Computed values

According to LAK on r²SCAN geometries, an O atom (bonded to 4 In; 3.34 Å from the defect) at an O vacancy holding one H (charge +1; as H on metal; the missing O was bonded to 2 In and 1 Ga; nearest metals In at 1.9 Å, In at 2.1 Å, Ga at 2.6 Å, Ga at 3.1 Å and Ga at 3.3 Å) in amorphous indium-gallium oxide (2:1 In:Ga) (remark: such values missed their lab check; a learned potential made the glass) has a ¹⁷O quadrupole coupling constant (C_Q) of -2.15 MHz.
At the HSE06 on r²SCAN geometries level, an O atom (bonded to 2 In, 1 Ga and 2 Zn; 3.29 Å from the defect) at an O vacancy holding one H (charge -1; as H on metal; the missing O was bonded to 2 Ga and 1 Zn; nearest metals In at 1.8 Å, Zn at 2.1 Å, Ga at 2.7 Å, In at 3.0 Å and Ga at 3.1 Å) in amorphous In-Ga-Zn oxide (In:Ga:Zn = 1:1:2) (remark: such values missed their lab check; a learned potential made the glass; it may ionize in a larger cell; metals trap two of the electrons, and in HSE06 such forms are almost never as stable as charge +1) shows a ¹⁷O quadrupole coupling constant (C_Q) of -1.49 MHz.
According to r2SCAN meta-GGA, an O atom (bonded to 4 In at 2.13 to 2.22 Å) in amorphous In-Ga-Zn-O (In:Ga:Zn = 2:1:1) (sample 4, generated by quenching, no defect introduced) (remark: such values missed their lab check; a learned potential made the glass) has a ¹⁷O quadrupole coupling constant (C_Q) of 1.41 MHz and an electric-field-gradient (EFG) asymmetry η of 0.81.
At the LAK on r²SCAN geometries level, an O atom (bonded to 1 In, 1 Ga and 1 Zn at 1.79 to 2.21 Å) in low-density non-crystalline InGaZnO₄ (mass density 4.75 g/cm³) (sample 6, generated by quenching, no defect introduced) (remark: such values missed their lab check; a learned potential made the glass) shows a ¹⁷O quadrupole coupling constant (C_Q) of 4.38 MHz.
According to HSE06 on r²SCAN geometries, an O atom (neighbours Ga at 1.85 Å (which has 4 O), Ga at 1.88 Å (4 O), In at 2.12 Å (5 O); 2.57 Å from the defect) at an O vacancy (charge 0; the missing O was bonded to 1 In, 1 Ga and 1 Zn; nearest metals Zn at 1.5 Å, Ga at 1.6 Å, In at 2.5 Å, Ga at 3.1 Å and Ga at 3.1 Å) in amorphous In-Ga-Zn-O (In:Ga:Zn = 1:3:2) (remark: such values missed their lab check; a learned potential made the glass) has a ¹⁷O quadrupole coupling constant (C_Q) of 5.88 MHz and an electric-field-gradient (EFG) asymmetry η of 0.58.
At the LAK on r²SCAN geometries level, an O atom (bonded to 2 Ga and 1 Zn; 2.78 Å from the defect) at an O vacancy holding one H (charge -1; as H on metal; the missing O was bonded to 2 Ga and 2 Zn; nearest metals Ga at 1.4 Å, Ga at 1.7 Å, Ga at 2.1 Å, Ga at 3.0 Å and Ga at 3.6 Å) in amorphous gallium-zinc oxide (5:1 Ga:Zn) (remark: such values missed their lab check; a learned potential made the glass; metals trap two of the electrons, and in HSE06 such forms are almost never as stable as charge +1) shows a ¹⁷O quadrupole coupling constant (C_Q) of 3.70 MHz.
According to LAK on r²SCAN geometries, an O atom (bonded to 1 In and 3 Ga; to 3 Ga without the defect; 3.34 Å from the defect) at an O vacancy holding one H (charge -1; as H on metal; the missing O was bonded to 1 In and 2 Ga; nearest metals In at 1.5 Å, Ga at 1.7 Å, Ga at 2.7 Å, Ga at 3.5 Å and In at 3.7 Å) in amorphous indium-gallium oxide (1:1 In:Ga) (remark: such values missed their lab check; a learned potential made the glass; metals trap two of the electrons, and in HSE06 such forms are almost never as stable as charge +1) has a ¹⁷O quadrupole coupling constant (C_Q) of 2.05 MHz.
According to HSE06 on r²SCAN geometries, an O atom (bonded to 3 In and 1 Ga; 3.51 Å from the defect) at an O vacancy (charge +2; the missing O was bonded to 1 In and 2 Zn; nearest metals Zn at 2.2 Å, Zn at 2.3 Å, In at 2.4 Å, Zn at 3.1 Å and In at 3.1 Å) in amorphous In-Ga-Zn-O (In:Ga:Zn = 2:1:3) (remark: such values missed their lab check; a learned potential made the glass) has a ¹⁷O quadrupole coupling constant (C_Q) of -2.83 MHz.